Task: estimate the PBE result for Cd2SnSe3 [P-3m1] (in the Pb2SnSe3 lattice).
Answer: average nearest-neighbour interatomic distance 3.064 Å and average Cd-site bond length (6 nearest neighbors) 3.046 Å

Task: estimate the rSCAN result for PbAlS2F [P4/mmm] (under +2.25% shear between [001] and [100]).
Answer: calculated energy band gap 0.7 eV

Task: estimate the r2SCAN result for HfWTi2O8 [Cm] (+1.5% uniaxial strain along [010]).
Answer: V/N 13 Å3/atom

Q: What does PBEsol give for In3GaPAs3 [R3m] (uniaxial [11-20] strain of +3%)?
A: The c-axis length is 41.02 Å, the calculated density is 5.256 g/cm³, the average nearest-neighbour interatomic distance is 2.545 Å, the shortest As nearest-neighbour distance is 2.453 Å, the first-shell As bond distance (max.) is 2.626 Å and the mean ε_trans is -0.859 %.